Simulation summary

We ran r2SCAN with a full core hole on an O atom (of a hydroxyl; neighbours In at 2.14 Å (which has 6 O), In at 2.34 Å (6 O), In at 2.43 Å (5 O); H at 0.969 Å; 0.97 Å from the defect) at interstitial H (charge +1; as a hydroxyl; nearest metals In at 2.5 Å, In at 2.8 Å, In at 2.9 Å, In at 3.1 Å and In at 3.1 Å) in amorphous multicomponent oxide with In, Ga and Zn cations in a mole ratio of 3:1:1 (1 eV broadening applied, energy calibrant: measured ZnO peak) (remark: not checked against measurements; a learned potential made the glass) and found that its peak cross-section of the O K-edge absorption (1st of 3 peaks) is 1.34 Mb, its peak cross-section of the O K-edge absorption (2nd of 3 peaks) is 0.77 Mb and its peak cross-section of the O K-edge absorption (3rd of 3 peaks) is 0.50 Mb.
When the gas-phase dissociation SiH2MeCl⁻ → SiH2Cl + CH3⁻ is calculated with ωB97M-V//ωB97X-D3(BJ) (remark: not checked against measurements; the ion is at best metastable), the dissociation energy at 0 K is 3.29 eV.
We ran HSE06 on r2SCAN geometries on a Ga atom (bonded to 4 O; 3.28 Å from the defect) at interstitial H (charge -1; as H on metal; nearest metals Ga at 1.6 Å, Zn at 2.9 Å, Ga at 3.2 Å, In at 3.2 Å and Ga at 3.3 Å) in glassy InGaZnO4 (remark: such values missed their lab check; a learned potential made the glass; usually not the lowest form at this charge) and found that its quadrupole coupling C_Q of ⁷¹Ga is 23.0 MHz.
We ran RPBE//r2SCAN+rVV10 on the reaction Cl* + H* → HCl(g) (recombinative desorption) at the two atoms of one dimer (Ge-Cl and Si-H) on otherwise H-covered Ge(001)-2×1 (2.56 nm² cell) (remark: not checked against measurements) and found that its reaction energy (to the separated products) is 1.82 eV, its reaction energy (to the adsorbed products, before desorption) is 1.99 eV and its desorption energy of the gaseous product is -0.17 eV.
We ran ωB97M-V//ωB97X-D3(BJ) on the gas-phase dissociation Ge(iPr)Cl3⁺ → Ge(iPr)Cl2⁺ + Cl (remark: not checked against measurements) and found that its dissociation energy at 0 K is 1.72 eV.
When the gas-phase dissociative ionization e⁻ + SnF2Br2 → SnFBr2⁺ + F + 2 e⁻ is calculated with B2GP-PLYP-D3(BJ)//ωB97X-D3(BJ) (remark: not checked against measurements), the thermochemical threshold energy at 0 K is 13.17 eV.
We ran B2GP-PLYP-D3(BJ)//ωB97X-D3(BJ) on the gas-phase dissociation GeMe2(OMe) → GeMe(OMe) + CH3 (remark: not checked against measurements) and found that its bond dissociation energy at 0 K is 1.50 eV.
We ran DD-r2SCAN on a Ge dopant on a Zr site (GeZr) in monoclinic ZrO2 (net magnetization 0 μB (q = 0), 1 μB (q = -1)) (remark: one charge is never the lowest (negative U)) and found that its mass-weighted displacement ΔQ between the charge states (0/-1) is 4.84 amu^½ Å and its largest displacement of an atom between the charge states (0/-1) is 0.55 Å.
We ran transition-state theory on r2SCAN+rVV10 on a single Mo adatom on Ta(110) with In in a quarter of its top layer (remark: not checked against measurements; the added element's arrangement is assumed) and found that its rate per path of hopping in the easiest direction (25 °C) is 3.9e-11 s⁻¹, its rate per path of hopping in the easiest direction (100 °C) is 1.9e-06 s⁻¹, its rate per path of hopping in the easiest direction (250 °C) is 0.42 s⁻¹ and its rate per path of hopping in the easiest direction (400 °C) is 380 s⁻¹.
We ran r2SCAN on interstitial Ir (Ir_i) in 4H-SiC (P6_3mc, No. 186) (net magnetization 0 μB (q = +3), 1 μB (q = +2)) (remark: one charge is never the lowest (negative U); such values missed their lab check) and found that its relaxation energy (charge +3, from the geometry of charge +2) is 0.48 eV, its Huang Rhys factor (charge +3, from the geometry of charge +2) is 9.0, its effective phonon energy (charge +3, along the +3/+2 configuration coordinate) is 47 meV, its relaxation energy (charge +2, from the geometry of charge +3) is 0.32 eV, its Huang Rhys factor (charge +2, from the geometry of charge +3) is 6.8 and its effective phonon energy (charge +2, along the +3/+2 configuration coordinate) is 38 meV.
We ran TASK on r2SCAN+rVV10 geometries on an MFM capacitor of o-phase (Pca21) HfO2 (001) with its TaN(001) top and bottom electrodes shorted (monodomain film of 8 cation layers, rocksalt TaN electrodes strained to the film lattice, sharp interfaces, P relative to cubic fluorite) (remark: not checked against measurements; the electrode is strained by up to 6.4%; an electrode reconstructed) and found that its out-of-plane electric field in the film (negative if it opposes the polarization) is -4.7 MV/cm.
We ran PBE0-D3(BJ)//ωB97X-D3(BJ) on the gas-phase dissociation TaCl3(OH) → TaCl3 + OH (remark: not checked against measurements; a ground state's spin is unsure) and found that its bond dissociation energy at 0 K is 4.85 eV.
When COOH* dissociation into CO* and OH* on Pt(111) is calculated with RPBE//rev-vdW-DF2, the activation barrier from the adsorbed reactant is 0.57 eV.
We ran DD-PBE0 on r2SCAN+rVV10 geometries on a (111)-oriented SrTiO3/BaZrO3 perovskite superlattice (3 and 1 cation planes in turn, stress-free, space group R3) (remark: not checked against measurements) and found that its calculated band gap is 3.72 eV.
When a P dopant on an O site (PO) in alpha-quartz GeO2 is calculated with HSE06 (remark: not checked against measurements), the emission width at 300 K (hole capture at charge -1) is 0.66 eV.
When tricarbonyl(trimethylenemethane)ruthenium adsorbed on a full inhibitor layer of 1,2,4-triazole (bound by triazole + OH* → C2H2N3* + H2O; 3.4 per nm²) on a-SiO2 with a surface OH coverage of 4.1 per nm² (1.45 nm² supercell) is calculated with HSE06-D3(BJ)//r2SCAN+rVV10 (remark: not checked against measurements; one patch of a glass that a learned potential made; the slab has a lower form), the molecular adsorption energy (negative if bound) is -0.61 eV.